Calculations on ordered Ga<sub>0.5</sub>Al<sub>0.5</sub>N (11-20) (No. 156) (4.8 Å film) with GGA-PBE yield an ionization potential of 5.44 eV.